DFT results

PBEsol gives AuVO2 (space group R-3m, #166) (remark: doubtful) a crystal density of 8.911 g/cc, an average nearest-neighbor distance ⟨d_NN⟩ of 2.131 Å, a lattice parameter a of 2.761 Å, a cell parameter along the c axis of 23.70 Å and an average nearest-neighbor distance at the 6-coordinate V site of 1.921 Å.
r2SCAN predicts that NbAg (space group Pmma, #51) has a crystal density of 9.604 g/cc, an average nearest-neighbor distance ⟨d_NN⟩ of 2.762 Å, a lattice parameter a of 4.742 Å, a lattice constant b of 2.762 Å, a cell parameter along the c axis of 5.301 Å and an average nearest-neighbor distance at the 12-coordinate Nb site of 2.915 Å.
PBEsol gives Sc3Al2BN6 (space group Cm) a crystal density of 3.296 g/cc, an average nearest-neighbor distance ⟨d_NN⟩ of 1.833 Å, a lattice parameter a of 11.52 Å, a lattice constant b of 3.304 Å, a cell parameter along the c axis of 7.634 Å and a lattice parameter β (conventional cell) of 100.3 deg.
PBEsol gives KCuNbN2 (space group P-4m2, #115) a crystal density of 4.432 g/cc, an average nearest-neighbor distance ⟨d_NN⟩ of 2.215 Å, a lattice parameter a of 3.668 Å, a cell parameter along the c axis of 6.226 Å and an average nearest-neighbor distance at the 4-coordinate Nb site of 2.057 Å.